Calculated properties

Calculations on substitutional Ru on the Zn site (RuZn) in wurtzite zinc oxide [P6$_3$mc, hexagonal] (μ$_{tot}$(q = +1) = 5 μB, μ$_{tot}$(q = 0) = 4 μB) with DD-r2SCAN yield a charge-state transition level (0/+) referenced to the VBM of 2.68 eV and a charge-state transition level (0/+) under the CBM of 0.67 eV. Calculations on amorphous GeO$_2$ with one added Co atom (charge +3 e, most stable site in each amorphous cell, cell-averaged) with r²SCAN (remark: a learned potential made the glass) yield a net atomic charge of Co from Bader analysis of 1.61 e and a N↑ − N↓ of 2 Bohr magnetons. With rev-vdW-DF2, we obtain for an ordered monolayer of the phosphonic acid C6H7O3P (R-PO(OH)2 → RPO3H* + H*, R = phenyl, H* on a surface anion) on unmodified RuO$_2$ (110) surface (areal density 3.4 nm⁻², 2-molecule supercell) (remark: this kind of calculation missed its lab check; r2SCAN+rVV10's magnetism here may be an artefact; such changes were mostly too negative; without spin, though the layer may be magnetic) a coating-induced work function change of -0.74 eV. With DLPNO-CCSD(T)/CBS//B3LYP-D4 plus ωB97M-V/SMD solvation, we obtain for the aqueous reaction with reactants SiF$_3$(CH$_2$Cl) and H$_2$O and products CH$_3$Cl and SiF$_3$(OH) (in pure water, 1 M undissociated molecules, continuum solvation only) (remark: checked against only a few measurements) a reaction Gibbs energy Δ$_r$G at 25 °C of -113.4 kJ/mol. With rev-vdW-DF2, we obtain for an ordered monolayer of the thiol C11H24OS (R-SH → RS* + H*, R = 11-hydroxyundecyl, H* on a surface anion) on bare TiO$_2$(110) in the rutile structure (areal density 2.61 nm⁻², 1-molecule supercell) (remark: this kind of calculation missed its lab check; sensitive to the slab's thickness; such tilts were far too large) a tilt angle of the tails relative to the surface normal of 64 deg. With ωB97M-V//ωB97X-D3(BJ), we obtain for the gas-phase dissociative ionization e⁻ + SbCl2(NHtBu) → SbCl(NHtBu) + Cl⁺ + 2 e⁻ (remark: not checked against measurements) a thermodynamic threshold energy at 0 K of 16.48 eV. With HSE06 ΔSCF, we obtain for an O atom (bonded to 3 Zr at 2.03 to 2.27 Å; 1.7 Å from the defect's centre; 2.6 Å into the amorphous ZrO2 from the interface) at an O vacancy (charge 0; 4.1 Å into the amorphous ZrO2 from the interface) in a stack of amorphous ZrO2 on amorphous Al2O3 (remark: atoms' shifts narrowly missed their lab check; one small model of the interface; includes a wider rearrangement of the stack) a ΔE$_B$(O 1s) relative to the same atom in the defect-free system of -0.04 eV. Calculations on an H on metal at an O vacancy holding one H (charge -1; with two electrons trapped on metals) in amorphous In-Ga-Zn-O (In:Ga:Zn = 1:3:6) with r²SCAN (remark: such values missed their lab check, which had only other elements; a learned potential made the glass; some sites may ionize in a larger cell; some sites aren't minima in HSE06; some sites include a lasting rearrangement of the glass; most sites are probably less stable than at charge +1) yield a ⟨abs(C_Q)⟩ of ²H over 6 sites bonded to 1 In and 1 Zn of 0.065 MHz and a mean absolute value of C_Q(H-2) over the 11 sites bonded to 2 Zn of 0.062 MHz. With r²SCAN, we obtain for cobalt disilicide (CoSi$_2$) [Fm$\bar{3}$m, cubic] (fluorite, sheared on the (111) plane in the [11$\bar{2}$] direction, all other stresses relaxed to zero) a length of the most stretched Si–Si bond at 17.5% shear strain of 2.899 Å. Calculations on Ta at an interstitial site (Ta$_{i}$) in zirconium silicate (ZrSiO$_4$) [I4$_1$/amd, tetragonal] with r2SCAN with HSE06 band edges (remark: a lower state may be missing; spin-orbit coupling matters here, and is left out; less sure for a partly filled d or f shell; an unsure finite-size correction; the host's gap may be too narrow) yield a charge-state transition level (4+/5+) referenced to the VBM of 2.48 eV, a charge-state transition level (4+/5+) under the CBM of 3.97 eV, a charge-state transition level (3+/4+) referenced to the VBM of 2.82 eV, a charge-state transition level (3+/4+) under the CBM of 3.63 eV, a charge-state transition level (2+/3+) referenced to the VBM of 3.64 eV and a charge-state transition level (2+/3+) under the CBM of 2.81 eV. Calculations on NbN [Fm-3m] (under a constant hydrostatic tension of 2 GPa, in tension along [111], other stresses relaxed, stress and strain counted from the hydrostatic state) with GGA-PBEsol (remark: in r2SCAN the structure is unstable, or nearly so, even before it's strained) yield a true stress at 27.5% tensile strain of 63.9 GPa, a true stress at 30% tensile strain of 70.5 GPa, a true stress at 32.5% tensile strain of 76.6 GPa, a true stress at 35% tensile strain of 82.4 GPa, a true stress at 37.5% tensile strain of 87.5 GPa and a true stress at 40% tensile strain of 91.9 GPa. Calculations on a Pt atom (bonded to 1 H at 1.76 Å and 9 Pt at 2.73 to 2.86 Å; bonded to the added H; 2.0 Å into the electrode from the electrode's outer plane) at interstitial H (3.8 Å into the electrode from the electrode's outer plane) in a stack of m-HfO$_2$(010) between Pt(111) electrodes with r2SCAN ΔSCF (remark: atoms' shifts narrowly missed their lab check; one small model of the interface; a lower structure may be missing) yield a ΔE$_B$(Pt 4f) relative to the same atom in the defect-free system of 0.10 eV.